Simulation summary

Within rev-vdW-DF2//PBE0-D3(BJ), the gas-phase reaction cyclo[CH(SiI3)CHCHCHCH] → cyclo[CHCHCHCHCHI] + SiI2 (remark: the same calculation in ωB97M-V missed its lab check on main-group barriers; the saddle lies below the separated products) is found to have an activation enthalpy of an individual reaction step at 298 K of 213.3 kJ mol⁻¹.

W-site B in amorphous W2N (averaged over sites) was studied in PBEsol on r2SCAN geometries (remark: not checked against measurements; a learned potential made the glass), where its substitutional formation energy referenced to bulk B and bulk W equals 0.39 eV.

Within r2SCAN+rVV10, polar orthorhombic (Pca21) HfO2 with Al on 18.8% of the cation sites and compensating vacancies on 4.69% of the O sites (stress-free, one quasi-random Hf26Al6O61 cell, single domain, axis 1 the long one and 3 along the polarization as counted from fluorite) (remark: not checked against measurements; the polar phase is strongly distorted) is found to have a piezoelectric strain coefficient d33,f of a laterally clamped film, along c of -14.30 pm/V.

Within LAK on r2SCAN geometries, an In atom (bonded to 6 O at 2.08 to 2.45 Å) in non-crystalline InGaZnO4 (undefected host, quenched structure no. 7) (remark: such values missed their lab check, which had only other elements; a learned potential made the glass) is found to have an indium-115 quadrupolar coupling C_Q of 309 MHz.

Within PBE0-D3(BJ) on r2SCAN+rVV10 geometries, the reaction Al-O + H2 → Al-H + H-O of one molecule with one Al-O bond in amorphous Al2O3 (at one 1.78 Å bond picked as typical, with the attacked Al bonded to 5 O, and the leaving O to 3 Al at angles of 129° and 136° to the bond) (remark: not checked against measurements; a learned potential made the glass; the search is unsure in glasses with a metal) is found to have an encounter complex energy relative to the infinitely separated molecule and glass of 0.22 eV.

Within transition-state theory on optB88-vdW//r2SCAN+rVV10, MoOCl4 adsorbed on a full inhibitor layer of (dimethylamino)trimethylsilane (bound by SiMe3(NMe2) → SiC5H14N* + ½ H2; 2.0 per nm²), less one molecule per cell, on bare W(110) surface (surface cell area 1.48 nm²) (remark: not checked against measurements; with estimated vibrations) is found to have an activation energy of non-dissociative desorption at 400 °C (Arrhenius) of 5.26 eV, a log10 of the rate constant for non-dissociative desorption in s⁻¹ at 250 °C of -32.7, a log10 of the rate constant for non-dissociative desorption in s⁻¹ at 400 °C of -21.4 and a log10 of the rate constant for non-dissociative desorption in s⁻¹ at 550 °C of -14.2.

Within RPBE, O at the coincidence interface of Ir(111) with N-terminated TiN(111) (one solute atom per 1.02 nm², matched at 16:13 surface cells, rotated by 13.9°, TiN strained by 0.8% and 0.8%) (remark: not checked against measurements; an idealized interface, with no sites tried inside the TiN) is found to have a lowest segregation energy, referenced to a substitutional site in bulk Ir (negative values favour segregation) of -2.13 eV.

Within HSE, an O vacancy with added 2 H near the interface of amorphous SiO2 on amorphous InGaZnO4 (model 2) (1.2 Å into the amorphous InGaZnO4 from interface 1) (remark: one site in one model; the defect moves or rebonds away from this site; a nearby site is lower; a lower structure may be missing; the passivant doesn't stay bonded at the defect; an unsure charge correction; not checked against measurements) is found to have an energy released on binding 2 free H atoms, for EF = E_VBM of amorphous InGaZnO4 of 10.80 eV, a binding energy against dissociation into 2 free H atoms (positive = bound), at EF = EV + Eg/2 of amorphous InGaZnO4 of 8.18 eV and a binding energy of 2 H relative to free atoms (positive = bound), with the Fermi level at the conduction band minimum of amorphous InGaZnO4 of 5.55 eV.

the gas-phase reaction SiH3Br → SiH2 + HBr was studied in r2SCAN-D4//PBE0-D3(BJ) (remark: not checked against measurements; the saddle lies below the separated products), where its single-step barrier height in enthalpy at 298 K equals 298.9 kJ mol⁻¹.

an adatom of C on free-standing monolayer 2H-MoTe2 was studied in HSE, where its thermodynamically stable charge state with the Fermi level at mid-gap equals 0.00 e, its highest accessible stable charge state q equals 1 e and its most negative thermodynamically stable charge equals 0.00 e.

Within TASK on r2SCAN geometries, Si3Ge (space group P-4m2) with 4.17% of the Si atoms replaced by In (1.5×10²¹ cm⁻³) (ordered alloy, periodic array of neutral dopants, site beside 2 Si and 2 Ge, at the undoped r2SCAN lattice, site symmetry mm2, no spin-orbit coupling) (remark: not checked against measurements; another form is close in energy, and other methods may prefer it) is found to have a spectral weight retained by the unfolded band at EF of 66 %, a proportion of the band's wavefunction weight on In sites at E = EF of 11 % and a percentage contribution of the replaced atom to the undoped band at the Fermi level of 2.8 %.

Within ωB97M-V/SMD//B3LYP-D4, the second transition state in the aqueous cleavage of the Si-H bond of SiH(SiH3)2-H (a cluster model of silicon) by F⁻ (3 further explicit waters, etchant at 1 mol/L, associative path; at this point: Si-H breaks and H transfer) is found to have a Wiberg bond index of the Si–H bond to the leaving group of 0.15, an IAO atomic charge at the Si centre of 0.67 e and an intrinsic atomic orbital (IAO) charge of the departing hydrogen of -0.22 e.

Within r²SCAN, an O atom (bonded to 3 In and 1 Zn; 2.90 Å from the defect) at interstitial H (charge -1; as a hydroxyl; nearest metals Zn at 2.4 Å, Zn at 2.5 Å, In at 2.7 Å, In at 2.7 Å and In at 3.5 Å) in amorphous In-Zn oxide (In:Zn = 5:1) (remark: not checked against measurements; a learned potential made the glass; it may ionize in a larger cell; metals trap two of the electrons, and in HSE06 such forms are almost never as stable as charge +1; includes a lasting rearrangement of the glass; without the cell's charged background, about 0.2 eV higher per unit of positive charge; with the core hole its sign may differ) is found to have an O 1s binding energy shift without final-state effects, relative to the O average in the defect-free film of 0.03 eV and a defect-induced initial-state shift in the O 1s binding energy of the same atom of -0.24 eV.

Within B3LYP-D4/C-PCM, the first transition state in the aqueous cleavage of the Si-Si bond of Si(OH)3-SiH3 (a cluster model of silicon) by HF with HCl (3 further explicit waters, etchant at 1 mol/L, its parts already together, associative path; at this point: Si-F forms and H transfer) is found to have a Si–Si distance to the leaving group of 2.329 Å, an absolute value of the imaginary frequency of 198 cm-1, a forming Si–F bond distance of 2.211 Å and an angle between the forming bond and the leaving-group bond of 75 °.

Within RPBE//rev-vdW-DF2, the (11-20) surface of Ni2Al3 [P-3m1] (axes: 4.0 × 4.0 × 4.9 Å) (remark: not checked against measurements) is found to have a surface energy of 1.53 J m-2.

Within rev-vdW-DF2//r2SCAN+rVV10, the reaction [C5H9O2]* + Hf(NMe2)4 → NMe2* + [C5H9O2]Hf(NMe2)3* (Hf(NMe2)4 = tetrakis(dimethylamido)hafnium) at a full inhibitor layer of pivalic acid (bound by tBuCOOH → C5H9O2* + ½ H2; 3.4 per nm²), less one molecule per cell, on bare Cu(111) (1.48 nm² cell) (remark: not checked against measurements; a product has no bond to the surface, and might desorb) is found to have a reaction energy from the separated reactants to the adsorbed products of -1.29 eV.

Within RPBE//rev-vdW-DF2, an adlayer of iPr-amd on Co/Si-terminated CoSi2(110) (1.62 nm² cell, iPr-amd: N,N'-diisopropylacetamidinate) (remark: not checked against measurements; a forced packing, past saturation) is found to have a Ē_f per adsorbate (θ = 2.5 nm⁻², zero of energy: CH4(g), NH3(g), H2(g)) of 10.73 eV.

The reaction PhPO3H2 → C6H6O3P* + H* (by O-H scission, opening one of the surface's Si-O bonds; PhPO3H2 = phenylphosphonic acid) on methylated a-SiO2 representing SiOCH, with surface densities of 2.8 nm⁻² for Si-CH3 and 1.4 nm⁻² for OH (1.45 nm² supercell, gas pressure 10 Pa) was studied in transition-state theory on rev-vdW-DF2//r2SCAN+rVV10 (remark: this method missed its lab check on sticking probabilities; a lower path may exist; one patch of a glass that a learned potential made; the product can fall back, so it assumes a further step that takes 1 s; the slab may have a lower form; with estimated vibrations), where its lg(r_net / s⁻¹) per site, competing pathways excluded, T = 150 °C equals -9.6, its lg(r_net / s⁻¹) per site, competing pathways excluded, T = 250 °C equals -10.5, its lg(r_net / s⁻¹) per site, competing pathways excluded, T = 350 °C equals -11.3 and its lg(r_net / s⁻¹) per site, competing pathways excluded, T = 450 °C equals -11.9.

Within ωB97M-V//ωB97X-D3(BJ), gaseous ZnH(CF3) (name: hydrido(trifluoromethyl)zinc) is found to have a weight of F-centered 2p orbitals in the vertical-ionization hole orbital of 32 %, a weight of H-centered 1s orbitals in the vertical-ionization hole orbital of 28 %, a weight of C-centered 2p orbitals in the vertical-ionization hole orbital of 20 %, a weight of C-centered 2s orbitals in the vertical-ionization hole orbital of 13 %, a fraction of the vertically ionized orbital outside the occupied free-atom shells of 7 % and a hole-orbital RMS radius (vertical ionisation) of 1.9 Å.

Within LAK on r2SCAN geometries, the nearest metal to an H on metal at an O vacancy holding one H (charge +1) in amorphous In-Ga-Zn-O (In:Ga:Zn = 5:1:3) (remark: such values missed their lab check, which had only other elements; a learned potential made the glass; some sites aren't minima in HSE06; some sites include a lasting rearrangement of the glass) is found to have a mean magnitude of the ¹¹⁵In quadrupolar coupling constant C_Q over 6 sites where that atom is In of 236 MHz, a ¹¹⁵In quadrupole coupling e²qQ/h (C_Q), smallest magnitude among 6 sites occupied by In of 162 MHz, a max abs(C_Q) for ¹¹⁵In over 6 sites where that atom is In of 281 MHz, a 1σ spread in the magnitude of C_Q(¹¹⁵In) across 6 In sites of 47 MHz, a size of the quadrupole coupling C_Q of ¹¹⁵In (mean over the 3 sites where it's bonded to 4 O and 1 H) of 234 MHz and a size of the quadrupole coupling C_Q of ¹¹⁵In (mean over the 3 sites where it's bonded to 5 O and 1 H) of 238 MHz.

Within HSE, a P dopant on a S site in cubic zinc monosulfide (minimum-energy configuration at every charge state) (remark: not checked against measurements) is found to have a principal value of the isotropic elastic dipole tensor, P, for q = -1 and EF = E_VBM (positive = expansive) of 1.1 eV.

A Gd dopant on an Al site in indium aluminum nitride (InAl7N8) [#8] (alloy with ordered site occupancy, 2a crystallographic site with 4 adjacent nitrogen atoms, 1.91 Å away on average, μi set to the energy per atom of each pure element) was studied in r2SCAN with HSE06 band edges (remark: not converged with the cell's size; the guest's 4f shell is frozen; not checked against measurements), where its formation energy (EF = Eg/2) equals 1.29 eV and its equilibrium charge state for a mid-gap Fermi level equals 0.00 e.

the reaction [TiO(H2O)5]²⁺ + C5H8O2 ⇌ [Ti(C5H7O2)(OH)(H2O)3]²⁺ + 2 H2O in aqueous solution (ligand, in any protonation state: acetylacetonate) was studied in r2SCAN-D4/SMD//B3LYP-D4 with 12 explicit outer waters (remark: not checked against measurements, and ωB97M-V/SMD's mean absolute error on binding constants is 1.8 log units), where its log10(Keq) at T = 25 °C equals 9.6.

the aqueous cleavage of the W-O bond of WO2(OH)-OWO2OH (a cluster model of WO3) by H3PO4 (3 further explicit waters, etchant at 1 mol/L, a path on which the metal first binds the new group) was studied in r2SCAN-D4/SMD//B3LYP-D4 (remark: this method missed its lab check; includes the metal's uptake of water; the metal may hold too few waters; forms with a further bridge, which can be much lower, were left out), where its G(reactant complex) − G(separated reactants) at 25 °C equals -36.4 kJ mol⁻¹, its G_rel of the 1st TS (forming W–O bond, 25 °C, zero at separated reactants) equals -30.9 kJ mol⁻¹, its free-energy difference at 25 °C (first intermediate, with the bond intact and a non-water entering group attached to the metal, minus separated reactants) equals -41.3 kJ mol⁻¹, its ΔG_TS2 relative to the free reactants (W-O bond forming, T = 25 °C) equals -24.2 kJ mol⁻¹, its G(INT2) − G(separated reactants) at 25 °C (bond intact, new non-aqua ligand on the metal) equals -33.0 kJ mol⁻¹ and its Gibbs free energy change from the separated reactants to the product complex at 25 °C equals -6.9 kJ mol⁻¹.

the aqueous equilibrium [LaF5(H2O)]²⁻ + F⁻ ⇌ [LaF6(H2O)]³⁻ was studied in ωB97M-V/SMD//B3LYP-D4 with 12 explicit outer waters (remark: this method missed its lab check; the method's mean absolute error on like measurements is 1.8 log units), where its log10 of the association constant at 25 °C equals -2.3 and its standard reaction free energy ΔG° at 25 °C equals 13.2 kJ mol⁻¹.

the carbon-containing [1-10] symmetric tilt boundary Σ11(113) in bcc molybdenum (interstitially segregated, 3.04 solute atoms per square nanometre) was studied in r2SCAN + Landauer transport (remark: this method missed its lab check on pure metals' clean boundaries; may not be converged), where its segregation-induced change in GB specific resistance equals 0.066 fΩ m², its specific resistance equals 0.924 fΩ m², its average reflection probability R equals 53.0 % and its ballistic Landauer conductance per unit area equals 0.5733 ×10¹⁵ S/m².

gaseous Ga(CF3)⁺ (doublet, cation of: (trifluoromethyl)gallium) was studied in ωB97X-D3(BJ), where its Ga Hirshfeld charge equals 0.79 e, its Hirshfeld charge of the trifluoromethyl group equals 0.21 e, its Hirshfeld spin population ρ_spin(Ga) equals 0.24 and its CF3 Hirshfeld spin population equals 0.76.

Within HSE, H_i near the a-Al2O3/a-InGa3Zn2O8 interface (host a-InGa3Zn2O8, depth from interface 1: 6.4 Å, bonded neighbors: 1 O at q = +1, 2 Zn at q = -1) (remark: one site in one model) is found to have a net spin magnetic moment in charge state +1 of 0.00 μB, a nearest-neighbor distance of the H atom, to O, charge state +1 of 0.964 Å and an atomic charge of H in the intrinsic atomic orbital basis, charge state +1 of 0.38 e.

Within DD-r2SCAN, Pd on Hf's site in monoclinic HfO2 [P21/c] (net spin 1 μB at charge -1 and 0 μB at charge -2, in a metastable form at charge -1) is found to have a ΔQ in the one-dimensional configuration coordinate diagram (-1/-2) of 5.55 amu^½ Å and a maximum atomic displacement between charge states -1 and -2 of 0.46 Å.

Within LAK + Boltzmann transport with a constant relaxation time, Y3Pd2 [R-3] (r2SCAN structure) (remark: the same calculation in r2SCAN missed its lab check on Hall coefficients for a constant mean free path; a lower, magnetic state may exist) is found to have an ordinary low-field Hall coefficient RH for B ∥ a at 295 K (negative for electrons) of -3.13 ×10⁻¹⁰ m³/C, an ordinary Hall resistivity per unit field ρH/B at 295 K for weak B along c (negative for electron-like conduction) of -1.43 ×10⁻¹⁰ m³/C and a direction-averaged initial slope dρ_H/dB of the ordinary Hall resistivity at 295 K (negative if electron-like) of -2.56 ×10⁻¹⁰ m³/C.

gaseous PtS⁺ (cation of: platinum monosulfide) was studied in ωB97M-V//ωB97X-D3(BJ), where its 2S+1 (ground state) equals 4.

Within scalar-relativistic r2SCAN, a two-atom system of uncharged Mo and Cs in free space (stationary Mo atom bombarded by Cs at the stated lab energy, classical treatment, repulsive wall only, lowest state found) (remark: not checked against measurements) is found to have an elastic stopping cross section at 239 eV of 659 eV Å², an elastic stopping cross section at 716 eV of 1250 eV Å², an elastic stopping cross section at 2385 eV of 2280 eV Å² and an elastic stopping cross section at 7155 eV of 3680 eV Å².